DFT results

| Compound | Case | Method | Result |
|---|---|---|---|
| SiH2I2 + CH3SH → SiH2ISCH3 + HI protolysis transition state in the gas phase | S = 0 pathway | ωB97X-D3(BJ) | magnitude of ν_imag 200 1/cm; q_Hirshfeld (first reactant fragment) -0.35 e |
| transition state of the gas-phase abstraction Ni(Me-amd)2 + H → Ni(CH3NC(CH2)NCH3)(Me-amd) + H2 | doublet path; Me-amd: N,N'-dimethylacetamidinate | ωB97X-D3(BJ) | magnitude of ν_imag 1508 1/cm; q_Hirshfeld (first reactant fragment) 0.01 e; fragment spin population of reactant 1 0.56 |